{"formula": "uncovered (110) face of tungsten", "case": "N atom (bonded to H and 2 C, and to W of the surface) of intact adsorbed imidazole, coverage 0.88 × 10¹⁴ cm⁻²", "xc": "r2SCAN ΔSCF on r2SCAN+rVV10 geometries", "remark": "not checked against measurements", "core-level N 1s binding-energy shift (relative to N bonded to H and 2 C in gaseous imidazole, after adding the adsorbate-free surface's work function) [eV]": -2.05, "initial-state part of the N 1s shift (relative to N bonded to H and 2 C in gaseous imidazole, after adding the adsorbate-free surface's work function) [eV]": 1.06, "final-state (screening) part of the N 1s shift (relative to N bonded to H and 2 C in gaseous imidazole, after adding the adsorbate-free surface's work function) [eV]": -3.11}